Simulation summary

Within HSE06, osmium at the ruthenium position (Os_{Ru}) in trigonal Ru₂SrO₆ (#162) (site fraction 1/6) (remark: doubtful: it includes the strain energy of another functional's geometry) is found to have a ΔE_sub of -2.74 eV.
Within PBEsol, nitrogen at the oxygen position (N_{O}) (next to 2 Ca and 2 Sn) in orthorhombic Sn₂Ca₃O₇ (#36) (site fraction 1/14) is found to have a ΔE_sub of 5.07 eV.
A neutral antimony-site vacancy (V_{Sb}) in rhombohedral antimony monophosphide (SbP) (#160) (Sb-rich environment, 32 atoms per supercell) was studied in PET-MAD-S 1.6+D3(BJ) (machine-learned potential), where its defect formation enthalpy ΔHf equals 1.72 eV.
hexagonal CuNiSrSi (112̄0) (#187) (film thickness 10.1 Å) was studied in HSE06, where its electron work function equals 3.21 eV.
A neutral Mg vacancy in MgHfNi4 (F-43m) (24-atom cell, from the pure elements) was studied in HSE06 (remark: doubtful: it includes the strain energy of another functional's geometry), where its defect formation enthalpy ΔHf equals 1.67 eV.
Within HSE06, the (110) surface of HfRuSb (F-43m) (4.4 Å film) is found to have an electron work function of 4.04 eV.
orthorhombic BiMnS₂Cl (010) (#62) (film thickness 5.7 Å) was studied in PBEsol+DMFT (remark: not the ground state), where its largest screened d-shell local moment in the paramagnetic phase equals 4.832 Bohr magnetons and its instantaneous d-shell moment (maximum over sites) equals 4.850 Bohr magnetons.
A neutral germanium-site vacancy (V_{Ge}) in orthorhombic TaTi₃Ge₂Si₆ (#21) (vs. pure elements, 24 atoms/cell) was studied in r2SCAN, where its defect formation enthalpy ΔHf equals 1.97 eV.